Calculated properties

[PBEsol] Ba3Mg2As4 (space group C2/m), under 1.5 GPa pressure: lowest Γ-point phonon frequency excluding acoustic modes (imaginary reported as negative) = 58.51 cm^-1